Calculated properties

We ran GGA-PBE on a sheet of In4TeS3 and found that its mixing enthalpy ΔH$_{mix}$ with respect to InTe and InS in the same 2D structure is 19.12 meV/atom. When a freestanding sheet of In$_6$Te$_5$S is calculated with RPBE (remark: doubtful: it includes the strain energy of another functional's geometry), the mixing enthalpy ΔH$_{mix}$ with respect to InTe and InS in the same 2D structure is 8.641 meV/atom. When a freestanding sheet of In$_6$TeS$_5$ is calculated with GGA-PBEsol (remark: doubtful: the cell and its end members may not have kept one structure), the mixing enthalpy ΔH$_{mix}$ with respect to InTe and InS in the same 2D structure is 7.592 meV/atom. We ran HSEsol on a freestanding sheet of In$_2$TeS (remark: doubtful: it includes the strain energy of another functional's geometry) and found that its mixing enthalpy ΔH$_{mix}$ with respect to InTe and InS in the same 2D structure is 12.81 meV/atom.